- amorphous Ga-Zn oxide (Ga:Zn = 1:1), O atom (neighbours Ga at 1.84 Å (which has 4 O), Ga at 1.86 Å (4 O), Ga at 1.94 Å (3 O); 3.18 Å from the defect) at an O vacancy (charge 0; the missing O was bonded to 2 Ga and 1 Zn; nearest metals Zn at 1.6 Å, Ga at 1.6 Å, Ga at 2.7 Å, Zn at 3.7 Å and Ga at 3.7 Å): LAK on r2SCAN geometries (remark: such values missed their lab check; a learned potential made the glass) NQCC C_Q for ¹⁷O 4.68 MHz, electric-field-gradient (EFG) asymmetry η 0.37
- cubic PtAl (P2$_1$3, cubic), freestanding 0.87-nm-diameter nanowire oriented along the [100] direction, wire stoichiometry Al$_{10}$Pt$_{10}$, 20 atoms in the 1D unit cell, temperature 300 K, axial current flow: PBEsol on rescaled r2SCAN geometries (remark: not checked against measurements; very sensitive to the Fermi level) ballistic Landauer conductance 2.30 G₀, ballistic Landauer conductance per cross-sectional area G/A 0.301 ×10¹⁵ S/m², specific ballistic conductance (G/A) divided by its bulk value 1.44, σ/σ$_{bulk}$ in the constant relaxation time approximation with τ = τ$_{bulk}$ 0.795
- interstitial oxygen near the interface of SiO$_2$ on Si$_3$N$_4$, z = 1.9 Å into a-SiO$_2$ (z = 0 at interface 1), nearest bonded atoms 2 Si at q = +2 and 2 Si at q = -2: r²SCAN (remark: one site in one model; a metastable level in HSE06; includes a wider rearrangement of the stack; the defect moves or rebonds away from this site; the same calculation in HSE06 missed its lab check) E$_t$ − E$_v$ (0/-1), a-Si$_3$N$_4$ 2.63 eV
- the gas-phase oxidative addition MoCp2 + SiH4 → MoH(SiH3)Cp2: r2SCAN-D4//ωB97X-D3(BJ) (remark: the same calculation in ωB97M-V missed its lab check on activation energies; part of the path wasn't followed, so the barrier may be higher) transition-state enthalpy at 298 K (relative to the separated reactants, triplet path) 28.2 kJ/mol
- the reaction CHNH* → CNH* + H* on Al-terminated RuAl(100): harmonic transition-state theory on RPBE//rev-vdW-DF2 lg(k$_{fwd}$/s⁻¹) at 200 °C 0.8, lg(k$_{fwd}$/s⁻¹) at 300 °C 2.8, lg(k$_{fwd}$/s⁻¹) at 400 °C 4.3, log10 of the reverse reaction rate per site in s⁻¹ at unit coverages and 300 °C 9.3
- W(CO)6 adsorbed on hydroxylated monoclinic ZrO2(-111), with 4.5 bridging OH per nm², coverage 0.75 per nm², intact: HSE06-D3//r2SCAN+rVV10 (remark: not checked against measurements) electronic adsorption energy ΔE$_{ads}$, exothermic negative -0.85 eV
- AlCl adsorbed on the Mo(321) surface: optB88-vdW//rev-vdW-DF2 (remark: the same calculation in rev-vdW-DF2 missed its lab check) adsorbate binding energy (negative = attractive) -3.48 eV, formation energy (reference species: Al(s), HCl(g), H$_2$(g)) -3.28 eV
- BaRu2Ge2 (Fddd), r2SCAN structure, axes a < b < c: HSE06 + Boltzmann transport with a constant mean free path (remark: the same calculation in r2SCAN missed its lab check; the mean Hall coefficient's sign depends on the scattering that is assumed; so anisotropic that a polycrystal's value can lie far from the mean) normal Hall coefficient at 295 K (low field along a, negative for n-type conduction) 91.8 ×10⁻¹⁰ m³/C, ordinary R$_H$ (B ∥ b, B → 0, 295 K) 26.9 ×10⁻¹⁰ m³/C, normal Hall coefficient at 295 K in a weak magnetic field parallel to c (negative for n-type conduction) -37.2 ×10⁻¹⁰ m³/C, ordinary R$_H$ at 295 K (low-field limit, directional average, negative if electron-like) 27.2 ×10⁻¹⁰ m³/C
- In(NMe2)3 adsorbed on bare amorphous InGaZnO4, coverage 0.86 per nm², intact: ωB97M-V//r2SCAN+rVV10 (remark: not checked against measurements; one small patch, and a learned potential made the glass; counts from the monomer, though the vapour can be largely dimers) electronic adsorption energy ΔE$_{ads}$, exothermic negative -4.73 eV
- gaseous ScCl2(SH)⁺, doublet, cation of: dichloro(sulfanyl)scandium: ωB97X-D3(BJ) net Hirshfeld charge on the Sc atom 0.84 e, Hirshfeld net atomic charge on each chlorine -0.12 e, net charge on the sulfhydryl group from Hirshfeld population analysis 0.40 e, Hirshfeld spin population on the Sc atom 0.02, unpaired spin population on each chlorine from Hirshfeld analysis 0.02, Hirshfeld spin population on the sulfanyl ligand 0.94
- amorphous mixed oxide of indium, gallium and zinc in the atomic proportions 2:1:2, Zn atom (bonded to 5 O; 3.01 Å from the defect) at an O vacancy (charge 0; the missing O was bonded to 2 Ga and 1 Zn; nearest metals Ga at 1.4 Å, Ga at 1.7 Å, Zn at 2.0 Å, Zn at 3.0 Å and In at 3.2 Å): LAK on r2SCAN geometries (remark: such values missed their lab check; a learned potential made the glass) nuclear quadrupole coupling constant C_Q of ⁶⁷Zn -11.7 MHz
- a-HfO$_2$ (6.7 OH/nm²), reaction O-H* + Hf(OtBu)4 → O-Hf(OtBu)3* + tBuOH (Hf(OtBu)4 = tetrakis(tert-butoxo)hafnium) at a full inhibitor layer of butanethiol (bound by BuSH + OH* → C4H9S* + H2O; 3.3 per nm²), less one molecule per cell,, lateral cell area 1.19 nm², under 10 Pa of gas: transition-state theory on ωB97M-V//r2SCAN+rVV10 (remark: not checked against measurements; an unconfirmed saddle; crowded by its periodic images; one patch of a glass that a learned potential made; with estimated vibrations) activation energy of the reaction from the adsorbed state, from the local Arrhenius slope at 250 °C 0.14 eV, log10 of the forward rate constant from the adsorbed state (s⁻¹) at 250 °C 9.0
- Ti-doped monoclinic HfO$_2$ (P21/c) with 12.5% of cation sites substituted, lattice-matched to the polar phase's (001) plane under +2% biaxial strain, own minimum-energy orientation, cation disorder from a single Hf$_{28}$Ti$_4$O$_{64}$ SQS: r2SCAN+rVV10 (remark: not checked against measurements) short lattice constant of the pseudocubic cell 5.077 Å, middle pseudocubic lattice parameter 5.077 Å, largest of the three pseudocubic cell lengths 5.316 Å
- gas-phase dissociative electron attachment e⁻ + SiH2Me2 → SiHMe2⁻ + H: r2SCAN-D4//ωB97X-D3(BJ) (remark: not checked against measurements) minimum energy thermochemically required for the reaction at 0 K 3.00 eV
- Si(001) with an overlayer of SiO$_2$ (model 3), Si atom (bonded to 4 O at 1.61 to 1.62 Å; 5.8 Å into the amorphous SiO2 from the interface) in a stack: HSE (remark: one small model of the interface) IAO-derived net atomic charge q(Si) in the ground state 1.85 e
- otherwise clean 2×1-reconstructed Si(001) with one Ge atom at the closest like top site that shares no bond with the site, reaction H* + H* → H2(g) (recombinative desorption) at the two atoms of one dimer (Si-H and Si-H), 2.36 nm² supercell: transition-state theory on RPBE//r2SCAN+rVV10 (remark: r2SCAN+rVV10 missed its lab check on barriers) log10 of k in 1/s for the activated step at a temperature of 400 °C -3.3, log10 of k in 1/s for the activated step at a temperature of 600 °C 0.6, log10 of k in 1/s for the activated step at a temperature of 800 °C 3.0, log10 of k in 1/s for the activated step at a temperature of 1000 °C 4.7
- Al(CH$_3$)$_3$I* → Al(CH$_3$)$_2$I* + CH$_3$* on Cu(111): RPBE//rev-vdW-DF2 (remark: this method puts whole depositions too far uphill; an adsorbate has partly split) Δ$_r$E for separately adsorbed species 0.02 eV
- 4H-SiC (P63mc), interstitial H next to interstitial H, net spin 1 μB at charge -1 and 0 μB at charge -2: HISS (remark: one charge is never the lowest (negative U); the pair isn't bound at some charges; such values missed their lab check) spectral width of the emission at T = 0 K (e⁻ capture, initial q = -1) 0.61 eV, PL FWHM (0 K, hole capture, initial charge -2) 0.49 eV
- clean (0001) surface of β-Si$_3$N$_4$, surface Si atom (bonded to 3 N, and to C of the adsorbate; 0.3 Å below the adsorbate-free surface's top heavy atom; one of 2 alike) beside intact adsorbed pyridine, adsorbed at an areal density of 0.67/nm²: r2SCAN on r2SCAN+rVV10 geometries (remark: the surface is metastable, as it has a lower form) ground-state Bader charge of Si 2.97 e, q$_{Bader}$(Si) with the core hole (hole charge included) 2.63 e, spread of the Si 2p3/2 initial-state shifts across like atoms (highest minus lowest) 0.07 eV
- coherently strained Ni on Pt(110): GGA-PBEsol (remark: the same calculation in r2SCAN+rVV10 missed its lab check on wetting; two layers have merged into one denser, buckled layer) energy per atom to add ML 3, referenced to strain-free bulk metal -0.16 eV
- Σ65 (970)[001] symmetric tilt grain boundary in bcc Ta: LAK + Landauer transport (remark: the same calculation in r2SCAN missed its lab check) resistance–area product (RA) 0.551 fΩ m², R̄ 47.5 %, Landauer conductance divided by cross-sectional area 0.8607 ×10¹⁵ S/m²
- gaseous SnCpCl3, name: trichloro(cyclopentadienyl)tin: ωB97X-D3(BJ) net Hirshfeld charge on the Sn atom 0.54 e, Hirshfeld charge on the Cp ligand 0.00 e, algebraically smallest Hirshfeld charge of an individual chlorine atom -0.18 e, maximum Hirshfeld atomic charge q$_{max}$(Cl) -0.17 e
- amorphous mixed oxide of indium, gallium and zinc in the atomic proportions 1:1:2, In atom (neighbours O at 2.05, 2.12, 2.16, 2.24, 2.25 and 2.33 Å; nearest metal Zn at 3.01 Å; 4.72 Å from the defect) at an O vacancy holding two H (charge +1; as H2; the missing O was bonded to 2 In and 2 Zn; nearest metals In at 2.1 Å, Zn at 2.3 Å, In at 2.6 Å, Zn at 3.0 Å and Ga at 3.4 Å): LAK on r2SCAN geometries (remark: a learned potential made the glass; it may ionize in a larger cell; this form is never the stable one in HSE06) s-orbital spin population in the atom's PAW sphere 0.005 electrons, p-projected spin density integrated over the atomic PAW sphere 0.002 electrons, d-projected spin population within the atomic PAW sphere 0.000 electrons
- cubic aluminium (Fm$\bar{3}$m, cubic), decohesion at a (111) layer of bismuth atoms substituting for aluminum, 1 Bi per 4 primitive in-plane unit cells (planar density 3.63 × 10¹⁴ cm⁻²), electrically neutral cell, fracture plane between layers initially 2.30 Å apart: PBEsol on rescaled r2SCAN geometries (remark: not checked against measurements; the guests' form in the crystal is probably only metastable) ideal work of separation to form two relaxed surfaces 0.906 J/m²
- tetragonal zirconium trialuminide (I4/mmm, tetragonal), Strukturbericht D0_23: GGA-PBEsol (remark: not checked against measurements) Schottky defect formation energy per formula unit, non-interacting defects 6.45 eV, formation energy of a well-separated antisite pair 3.46 eV, aluminum vacancy-interstitial pair formation energy, defects far apart 3.99 eV, zirconium vacancy-interstitial pair formation energy, defects far apart 5.52 eV
- the gas-phase dissociative electron attachment e⁻ + SnH3(SiH3) → SnH2(SiH3)⁻ + H: CCSD(T)//ωB97X-D3(BJ) (remark: not checked against measurements) minimum energy thermochemically required for the reaction at 0 K 0.97 eV
- diamond (carbon), Mo$_{i}$, at the chemical-potential limit giving the lowest formation energy, Δμ(Mo) = -0.43 eV (elemental reference): r2SCAN with HSE06 band edges (remark: a lower state may be missing; not checked against measurements) defect formation energy ΔH$_D$,q (q = -2, E$_F$ = E$_V$) 30.55 eV
- transition state of the gas-phase oxidative addition Rh(acac)(CO) + H2O → RhH(acac)(OH)(CO), singlet path; acac: acetylacetonate: ωB97X-D3(BJ) imaginary-mode wavenumber (magnitude) 1020 1/cm, Hirshfeld group charge Q of the atoms originating from the first reactant 0.17 e
- the gas-phase dissociation BHF⁺ → BH + F⁺: ωB97M-V//ωB97X-D3(BJ) (remark: not checked against measurements) E$_{diss}$ at 0 K 15.89 eV
- second intermediate in the aqueous cleavage of the Si-O bond of Si(OH)F2-OSiH3 (a cluster model of SiO2) by H3PO4 with H3O⁺, 3 further explicit waters, etchant at 1 mol/L, its parts already together, associative path; at this point: adduct: B3LYP-D4/C-PCM d(Si–O) for the bond to the leaving group 1.879 Å
- gas-phase dissociation AlCl2(OtBu) → AlCl2 + OtBu: ωB97M-V//ωB97X-D3(BJ) (remark: not checked against measurements) energy required to break the bond at T = 0 K 4.99 eV
- polar orthorhombic Hf$_{0.5}$Zr$_{0.5}$O$_2$ (space group 29) with a cation-site Ti fraction of 6.25%, Hf$_{15}$Zr$_{15}$Ti$_2$O$_{64}$ SQS (one configuration), (001) film, in-plane strain +2% biaxial, single domain, long axis labelled 1, polarization axis labelled 3 with its sense taken from the fluorite parent: GGA-PBEsol (remark: not checked against measurements) elastic constant C$_{44}$ 77 GPa, elastic constant C$_{55}$ 56 GPa, elastic constant C$_{66}$ 95 GPa